Simulation summary

a-InGaZnO (In:Ga:Zn = 2:1:2), O atom (bonded to 1 In, 1 Ga and 1 Zn; 3.23 Å from the defect) at interstitial H (charge +1; as a hydroxyl; nearest metals Ga at 2.5 Å, Ga at 2.5 Å, Zn at 2.6 Å, In at 2.7 Å and In at 2.7 Å) / LAK on r2SCAN geometries (remark: such values missed their lab check; a learned potential made the glass; includes a lasting rearrangement of the glass) / ¹⁷O C_Q: 4.77 MHz
amorphous Ga2O3, O atom (bonded to 3 Ga at 1.87 to 2.10 Å), defect-free, quenched sample 6 / r2SCAN (remark: such values missed their lab check; a learned potential made the glass) / ¹⁷O C_Q: 4.15 MHz / electric-field-gradient (EFG) asymmetry η: 0.29
indium zinc oxide (amorphous, 5 In per 1 Zn), O atom (bonded to 4 In at 2.13 to 2.23 Å), quenched sample no. 5, free of defects / HSE06 on r2SCAN geometries (remark: such values missed their lab check; a learned potential made the glass) / ¹⁷O C_Q: 2.24 MHz
indium zinc oxide (amorphous, 2 In per 1 Zn), O atom (bonded to 2 In and 2 Zn; 3.16 Å from the defect) at interstitial H (charge -1; as H on metal; nearest metals Zn at 1.6 Å, Zn at 1.7 Å, In at 2.9 Å, In at 3.3 Å and Zn at 3.6 Å) / r2SCAN (remark: such values missed their lab check; a learned potential made the glass; usually not the lowest form at this charge; includes a lasting rearrangement of the glass; the sign means little, as η is near 1) / ¹⁷O C_Q: -3.06 MHz / electric-field-gradient (EFG) asymmetry η: 0.93
a-InGaZnO (In:Ga:Zn = 1:4:1), O atom (neighbours Ga at 1.86 Å (which has 4 O), In at 2.07 Å (5 O), In at 2.08 Å (6 O); 2.48 Å from the defect) at interstitial H (charge -1; as H on metal; nearest metals In at 1.7 Å, Ga at 2.6 Å, In at 2.7 Å, Ga at 2.8 Å and Zn at 2.8 Å) / r2SCAN (remark: such values missed their lab check; a learned potential made the glass; usually not the lowest form at this charge) / ¹⁷O C_Q: 5.86 MHz / electric-field-gradient (EFG) asymmetry η: 0.46
a-InGaZnO (In:Ga:Zn = 2:3:1), O atom (bonded to 2 Ga and 1 Zn; 3.51 Å from the defect) at an O vacancy (charge 0; the missing O was bonded to 2 Ga and 1 Zn; nearest metals Ga at 1.5 Å, Zn at 1.8 Å, In at 2.5 Å, Ga at 3.0 Å and Zn at 3.2 Å) / LAK on r2SCAN geometries (remark: such values missed their lab check; a learned potential made the glass) / ¹⁷O C_Q: 5.80 MHz
indium gallium oxide (amorphous, 1 In per 2 Ga), O atom (bonded to 1 In and 2 Ga; 2.74 Å from the defect) at interstitial H (charge -1; as H on metal; nearest metals Ga at 1.7 Å, In at 1.9 Å, In at 2.4 Å, Ga at 2.9 Å and Ga at 3.4 Å) / r2SCAN (remark: such values missed their lab check; a learned potential made the glass; usually not the lowest form at this charge) / ¹⁷O C_Q: 5.45 MHz / electric-field-gradient (EFG) asymmetry η: 0.35
gallium zinc oxide (amorphous, 1 Ga per 5 Zn), O atom (bonded to 1 Ga and 2 Zn at 1.82 to 1.96 Å) (the lower in coupling of 2 such), quenched sample no. 7, free of defects / r2SCAN (remark: such values missed their lab check; a learned potential made the glass) / ¹⁷O C_Q: 5.00 MHz / electric-field-gradient (EFG) asymmetry η: 0.49
amorphous In-Ga-Zn oxide (In:Ga:Zn = 1:1:2), O atom (bonded to 1 In and 2 Ga; 2.94 Å from the defect) at an O vacancy holding two H (charge +2; as one H on metal and a hydroxyl; the missing O was bonded to 1 Ga and 2 Zn; nearest metals Ga at 1.9 Å, Zn at 2.0 Å, Zn at 2.5 Å, Ga at 3.3 Å and Zn at 3.4 Å) / r2SCAN (remark: such values missed their lab check; a learned potential made the glass) / ¹⁷O C_Q: 6.14 MHz / electric-field-gradient (EFG) asymmetry η: 0.06
a-InGaZnO (In:Ga:Zn = 4:1:1), O atom (bonded to 1 In, 1 Ga and 2 Zn; 3.15 Å from the defect) at interstitial H (charge -1; as a hydroxyl; nearest metals In at 2.5 Å, In at 2.5 Å, Zn at 2.5 Å, In at 2.8 Å and In at 3.0 Å) / LAK on r2SCAN geometries (remark: such values missed their lab check; a learned potential made the glass; metals trap two of the electrons, and in HSE06 such forms are almost never as stable as charge +1; includes a lasting rearrangement of the glass) / ¹⁷O C_Q: -1.32 MHz
a-InGaZnO (In:Ga:Zn = 1:3:2), O atom (neighbours Ga at 1.79 Å (which has 4 O), Ga at 1.96 Å (5 O), In at 2.33 Å (4 O); 3.23 Å from the defect) at an O vacancy with one H 2.5 Å away (charge -1; as H on metal; the missing O was bonded to 2 In, 1 Ga and 1 Zn; the metals nearest to the vacant site are In at 1.8 Å, In at 1.9 Å, Ga at 2.3 Å, Zn at 2.5 Å and Zn at 3.7 Å) / r2SCAN (remark: such values missed their lab check; a learned potential made the glass; metals trap two of the electrons, and in HSE06 such forms are almost never as stable as charge +1) / ¹⁷O C_Q: 5.42 MHz / electric-field-gradient (EFG) asymmetry η: 0.31
indium zinc oxide (amorphous, 1 In per 2 Zn), O atom (bonded to 4 In; 2.95 Å from the defect) at an O vacancy (charge +2; the missing O was bonded to 2 In and 2 Zn; nearest metals Zn at 1.7 Å, In at 2.2 Å, In at 2.3 Å, Zn at 2.9 Å and Zn at 3.2 Å) / LAK on r2SCAN geometries (remark: such values missed their lab check; a learned potential made the glass) / ¹⁷O C_Q: 1.60 MHz
gallium zinc oxide (amorphous, 1 Ga per 1 Zn), O atom (bonded to 1 Ga and 2 Zn; 3.32 Å from the defect) at an O vacancy (charge +2; the missing O was bonded to 1 Ga and 3 Zn; nearest metals Ga at 2.1 Å, Zn at 2.2 Å, Zn at 2.3 Å, Zn at 2.4 Å and Zn at 3.7 Å) / HSE06 on r2SCAN geometries (remark: such values missed their lab check; a learned potential made the glass) / ¹⁷O C_Q: 3.28 MHz
amorphous In-Ga-Zn oxide (In:Ga:Zn = 5:1:6), O atom (bonded to 2 In and 3 Zn; to 2 In and 2 Zn without the defect; 3.99 Å from the defect) at an O vacancy (charge 0; the missing O was bonded to 1 In, 1 Ga and 2 Zn; nearest metals Ga at 1.4 Å, Zn at 1.6 Å, Zn at 1.7 Å, In at 2.7 Å and Zn at 3.3 Å) / LAK on r2SCAN geometries (remark: such values missed their lab check; a learned potential made the glass) / ¹⁷O C_Q: -3.46 MHz
a-InGaZnO (In:Ga:Zn = 2:1:3), O atom (bonded to 2 In, 1 Ga and 1 Zn; 3.99 Å from the defect) at interstitial H (charge -1; as a hydroxyl; nearest metals Zn at 2.2 Å, In at 2.4 Å, In at 2.6 Å, Zn at 2.7 Å and Zn at 2.8 Å) / LAK on r2SCAN geometries (remark: such values missed their lab check; a learned potential made the glass; it may ionize in a larger cell; metals trap two of the electrons, and in HSE06 such forms are almost never as stable as charge +1) / ¹⁷O C_Q: 2.35 MHz
gallium zinc oxide (amorphous, 2 Ga per 1 Zn), O atom (bonded to 3 Ga; 3.29 Å from the defect) at an O vacancy (charge +2; the missing O was bonded to 2 Ga and 1 Zn; nearest metals Ga at 1.9 Å, Ga at 2.1 Å, Zn at 2.5 Å, Ga at 3.4 Å and Ga at 3.5 Å) / LAK on r2SCAN geometries (remark: such values missed their lab check; a learned potential made the glass) / ¹⁷O C_Q: 4.65 MHz